a learned potential, harmonic, on a structure that the potential relaxed and DFT didn't gives Ag31TlS16 (Amm2) a frequency of the softest zone-centre optic mode with a machine-learning interatomic potential (negative when imaginary) of -21 1/cm, a MLIP highest zone-center phonon frequency without the non-analytical correction of 327 1/cm, a lowest phonon frequency at cell-doubling wavevectors from a machine-learning potential (negative if imaginary) of -20 1/cm, a frequency of the most unstable phonon mode with a machine-learned interatomic potential (negative, or 0 if all modes are stable) of -21 1/cm and a maximum phonon frequency (machine-learning potential) of 328 1/cm.